Crystal & Space group & Theory & Remark & Formation energy from the elements [eV atom⁻¹] \\
\hline
Mg$_{2}$Cd$_{2}$SeS$_{3}$ & Cm, monoclinic & PBE+D3(BJ) & doubtful: it includes the strain energy of another functional's geometry & -1.02 \\
SrInSn & P63/mmc & PET-MAD-S 1.6 (machine-learned potential) & - & -0.63 \\